Calculated properties

VSeS (R-3m, no. 166) was studied in rev-vdW-DF2, where its density of states within about 0.2 eV of the Fermi level equals 0.801 states/eV per atom.